Calculated properties

[r²SCAN+rVV10] β-Si₃N₄(0001) (NH₂: 6.0/nm², NH: 6.0/nm²), reaction N-AlEt2* + N2H4 → N-AlEt(NHNH2)* + C2H6 (co-reactant's ligand exchange; following N-H* + AlEt3 → N-AlEt2* + C2H6; the grafted Al is bonded to one N and two NH2 of the surface), slab area 1.50 nm² per cell (remark: this method missed its lab check on barriers; a higher saddle may lie on the way): activation barrier (from the adsorbed state) = 1.49 eV, transition-state energy (relative to the separated reactants) = 0.93 eV, reverse barrier (from the adsorbed products) = 2.14 eV
[LAK on r²SCAN geometries] amorphous InZnO_x (In/Zn = 1/3), O atom (bonded to 1 In and 3 Zn; 3.27 Å from the defect) at an O vacancy with one H 3.5 Å away (charge -1; as H on metal; the missing O was bonded to 1 In and 3 Zn; the metals nearest to the vacant site are Zn at 1.5 Å, Zn at 2.0 Å, Zn at 2.1 Å, In at 2.1 Å and In at 3.5 Å) (remark: such values missed their lab check; a learned potential made the glass; it may ionize in a larger cell; metals trap two of the electrons, and in HSE06 such forms are almost never as stable as charge +1): quadrupole coupling C_Q of ¹⁷O = 2.87 MHz